DFT results

D022 tantalum trialuminide
functional: r²SCAN
remark: may be too low, without LO-TO splitting
largest phonon frequency in the Brillouin zone: 404 1/cm